Calculated properties

We ran r2SCAN+rVV10 on the band of the rock of CH2 bonded to C and N (mixed with the rock of CH3 bonded to C; N-C stretch of CH3 bonded to N; the higher in wavenumber of 2 such; one mode per cell) at the reacting site after the step Hf(NEtMe)4 → Hf(NEtMe)3* + NEtMe* on bare Ge(100), with buckled dimers (p(2×2)) (1.3 nm² cell) (remark: the product may have lower forms) and found that its harmonic frequency is 1156 cm^-1.

We ran HSE06 at r2SCAN's lattice on Ga on Si's site next to Mg on Si's site in 4H-SiC (P63mc) (4H polytype, charge 0, Cs symmetry, local vibrational mode: the 3rd highest of 3, mostly of atoms other than the defect's Mg, in a phonon gap) (remark: its lab check passed, but had no case like this) and found that its harmonic vibrational frequency is 643 cm^-1.

When the band of the bend of NH bonded to two Si (mixed with the antisymmetric Si-N stretch of NH bonded to two Si; the higher in wavenumber of 2 such; one mode per cell) at the reacting site before the step N-HfCl(NH2)2* + NH3 → N-Hf(NH2)3* + HCl (earlier: HfCl4 binds at N-H and loses Cl as HCl, then NH3 replaces the grafted group's Cl with NH2, releasing HCl (twice)) on β-Si₃N₄(0001) functionalized with NH₂ at 6.0/nm² and NH at 6.0/nm² (1.5 nm² surface cell) is calculated with rev-vdW-DF2 (remark: such values missed their lab check in r2SCAN+rVV10), the harmonic frequency is 1132 cm^-1.

When the band of the bend of OH bonded to Hf and Si (one mode per cell) at the reacting site after the step O-HfCl(OH)2* + H2O → O-Hf(OH)3* + HCl (earlier: HfCl4 binds at O-H and loses Cl as HCl, then H2O replaces the grafted group's Cl with OH, releasing HCl (twice)) on hydroxylated (101) face of α-cristobalite SiO₂ with 4.9 OH nm⁻² present as single silanols (1.6 nm² surface cell) is calculated with GGA-PBEsol (remark: such values missed their lab check in r2SCAN+rVV10; the product may have lower forms), the harmonic frequency is 954 cm^-1.

We ran RPBE at r2SCAN's lattice on a B–Li defect pair (B(Ga)–Liᵢ) in gallium nitride (GaN) (charge +1, Cs symmetry, local vibrational mode: the 2nd highest of 9) (remark: may lie within the host's longitudinal optical band) and found that its harmonic vibrational frequency is 766 cm^-1.

We ran rev-vdW-DF2 on the band of the rock of CH3 bonded to Si (the 2nd highest in wavenumber of 3 such; 2 modes per cell) at the reacting site before the step O-SiMe3* + AlMe3 → O-AlMe2* + SiMe4 (earlier: SiMe3(NMe2) binds at O-H and loses NMe2 as HNMe2) on hydroxylated α-Al2O3(0001), with 15.3 bridging OH per nm² (1.4 nm² cell) (remark: such values missed their lab check in r2SCAN+rVV10) and found that its mean harmonic wavenumber weighted by IR intensity is 744 cm^-1.

When the band of the Mo-F stretch of F bonded to Mo and W (one mode per cell) at the reacting site before the step WF4* → WF3* + F* (earlier: WF6 dissociates at its bond to F, then the fragment gives F to the face) on Mo(110) with no preadsorbed species (1.1 nm² surface cell) is calculated with r2SCAN+rVV10 (remark: such values missed their lab check in r2SCAN+rVV10), the harmonic frequency is 357 cm^-1.

We ran r2SCAN+rVV10 on the band of the bend of OH bonded to Hf (one mode per cell) at the reacting site before the step O-H* + Si(nPr)Cl3 → O-Si(nPr)Cl2* + HCl on hydroxylated (-111)-oriented monoclinic HfO₂ surface with 2.3 × 10¹⁴ terminal and 2.3 × 10¹⁴ bridging OH per cm² (1.3 nm² surface cell) (remark: such values missed their lab check in r2SCAN+rVV10) and found that its harmonic frequency is 693 cm^-1.

We ran r2SCAN+rVV10 on the band of the O-H stretch of OH bonded to Ga (one mode per cell) at the reacting site after the step O-MoO2Cl* + H2O → O-MoO2(OH)* + HCl (earlier: MoO2Cl2 binds at O-H and loses Cl as HCl) on a-InGaZnO₄ (6.9 OH/nm²) (1.2 nm² surface cell) (remark: such values missed their lab check in r2SCAN+rVV10; one small patch, and a learned potential made the glass; the product may have lower forms) and found that its harmonic frequency is 3805 cm^-1, its anharmonicity-corrected wavenumber (Morse model) is 3619 cm^-1 and its harmonic frequency of the deuterated isotopologue (D replacing H) is 2770 cm^-1.

We ran rev-vdW-DF2 on the band of the C-C stretch of CH bonded to two C and Ru (the 3rd highest in wavenumber of 4 such; one mode per cell) at the reacting site after the step RuCp2 → C10H9Ru* + H* (RuCp2 dissociates at a C-H bond of a ring) on Ru(0001) with no preadsorbed species (1.0 nm² surface cell) (remark: such values missed their lab check in r2SCAN+rVV10; the product may have lower forms) and found that its harmonic frequency is 1099 cm^-1.

When an Al–N defect pair (Al(La)–N(O)) in A-lanthanum oxide (charge +2, at a 4-fold site of O, C1 symmetry, local vibrational mode: the highest of 5, mainly a stretch of O-N) is calculated with HSE06 at r2SCAN's lattice (remark: its lab check passed, but had no case like this), the harmonic vibrational frequency is 1119 cm^-1.

When the band of the O-H stretch of OH bonded to Ga (4 modes per cell) at the reacting site before the step O-H* + SiMe3(NMe2) → O-SiMe3* + HNMe2 on GaAs(110) with 1 ML OH atop surface Ga and 1 ML H atop surface As (one per site) (1.4 nm² surface cell) is calculated with r2SCAN+rVV10, the mean harmonic wavenumber weighted by IR intensity is 3778 cm^-1, the anharmonicity-corrected wavenumber (Morse model) is 3591 cm^-1 and the harmonic frequency of the deuterated isotopologue (D replacing H) is 2750 cm^-1.